{"compound": "interstitial O defect near the interface between SiO2 and Si(001) under a 1.5% compressive biaxial strain", "system": "0.1 Å into the Si from interface 1, bonded to 2 Si at charge 0, bonded to 2 Si at charge -2, Fermi level at the VBM of Si, against O2 molecules", "method": "hybrid DFT (HSE06)", "remark": "one site in one model; its rebonding leaves an atom further out short of a bond; not checked against measurements", "formation energy (charge -1) [eV]": -0.25, "formation energy (charge -2) [eV]": 0.68}
{"compound": "the gas-phase protolysis Ta(CH3O)3F2 + CH3OH → Ta(CH3O)4F + HF", "method": "transition-state theory with Eckart tunneling on PBE0-D3(BJ)//ωB97X-D3(BJ)", "remark": "the same calculation in ωB97M-V missed its lab check on rates; a lower saddle may exist", "log10 of the rate constant in cm³ molecule⁻¹ s⁻¹ (100 °C, high-pressure limit)": -16.1, "log10 of the rate constant in cm³ molecule⁻¹ s⁻¹ (200 °C, high-pressure limit)": -15.8, "log10 of the rate constant in cm³ molecule⁻¹ s⁻¹ (300 °C, high-pressure limit)": -15.6, "log10 of the rate constant in cm³ molecule⁻¹ s⁻¹ (400 °C, high-pressure limit)": -15.5}
{"compound": "the reaction Ni(iPr-dad)2* → Ni(iPr-dad)* + iPr-dad* on Al-terminated Ni2Al3(10-11)", "system": "iPr-dad: 1,4-diisopropyl-1,4-diazabutadiene", "method": "r²SCAN+rVV10//rev-vdW-DF2", "remark": "this method puts whole depositions too far uphill; the surface itself rearranges", "reaction energy (each species adsorbed separately) [eV]": -4.18}
{"compound": "1T-SnS2-monolayer-supported Au2 cluster", "system": "lowest flat-lying form", "method": "r²SCAN+rVV10", "shortest Au-Au distance within the cluster [Å]": 2.57, "shortest distance to a surface S atom [Å]": 2.47, "net Bader charge on the cluster [e]": 0.05, "net Hirshfeld spin moment on the cluster [μB]": 0.0, "adhesion energy against the free cluster frozen in this shape (positive if bound) [eV]": 1.49}
{"compound": "O-site C with added H close to the a-SiO2/a-InGaZnO4 interface", "system": "2.2 Å into the amorphous InGaZnO4 from interface 2", "method": "DFT (r2SCAN)", "remark": "one site in one model; a metastable level in HSE06; the glass itself may hold the carrier; includes a wider rearrangement of the stack; the same calculation in HSE06 missed its lab check", "transition level above valence band of amorphous InGaZnO4 (+2/+1) [eV]": 1.29}
{"compound": "hydroxylated m-ZrO2(-111) slab with 4.5 bridge-bonded OH per nm² of surface", "system": "C atom (bonded to 2 H and 2 C; one of 2 alike) of intact adsorbed tricarbonyl(1,3-cyclohexadiene)ruthenium, coverage 0.75 per nm²", "method": "HSE06 ΔSCF on r²SCAN+rVV10 geometries", "remark": "its lab check passed, but had no case like this", "core-level C 1s binding energy (from the vacuum level of the adsorbate-free surface, calibrated to one measured line) [eV]": 290.18}
{"compound": "Cl/W(110) at a coverage of 14.2 atoms/nm²", "system": "recoil ejection of Cl from the surface, kick along the outward normal to the Cl atom, which has 1 Cl-W bond to the surface and is outermost, 0.85 nm² cell at 0 K, one trajectory after a recoil of 4.749 eV", "method": "r²SCAN molecular dynamics", "rise of the Cl (at 10.28 fs) [Å]": 0.51, "rise of the Cl (at 22.55 fs) [Å]": 1.04, "rise of the Cl (at 37.29 fs) [Å]": 1.55, "rise of the Cl (at 55.07 fs) [Å]": 2.05, "rise of the Cl (at 75.74 fs) [Å]": 2.52, "rise of the Cl (at 102.5 fs) [Å]": 3.05}
{"compound": "alpha-Al2O3", "space_group": "R-3c", "system": "Ga on Al's site next to interstitial Cu, charge +2, spin 1/2, about C1 symmetry, nucleus: O with 4 Al at 1.89 to 2.07 Å and 1 Cu at 2.04 Å, 2.04 Å from the atom with the most spin", "method": "r²SCAN on HSE06 geometries", "remark": "in a test radical the isotropic part was over 25% off the all-electron value", "isotropic ¹⁷O hyperfine coupling a [MHz]": -5.06, "axial ¹⁷O hyperfine coupling b (A∥ = a + 2b) [MHz]": -4.58}